First-principles data

COS (space group R3m, #160) was studied in r2SCAN+D4, where its V/N equals 20.4 Å3/atom.

When Zn3P2 (P42/nmc) at ambient pressure is measured, the band gap is 1.5 eV. α-Zn3P2 (space group P4_2/nmc, #137) (at 10 GPa) was studied in HSE06, where its theoretical band gap equals 1.13 eV.